Simulation summary

Crystal & System & Method & Remark & E$_{B}$(In 3d5/2) (adsorbate-free surface E$_{vac}$ = 0, calibrated to one experimental line) [eV] \\
\hline
bare bixbyite In2O3(111) & surface In atom (bonded to 5 O, and to O of the adsorbate; 0.9 Å below the adsorbate-free surface's top heavy atom) beside intact adsorbed EtOH, coverage 0.56 per nm² & HSE06 ΔSCF on r2SCAN+rVV10 geometries & its calibration, in a metal, may not carry over & 449.30 \\